{"formula": "VLiNa2O4", "sg": "I-4, tetragonal", "xc": "r²SCAN", "volume [Å³ per atom]": 12.9}
{"formula": "cubic CuSrO3", "xc": "r²SCAN", "volume [Å³ per atom]": 11.2}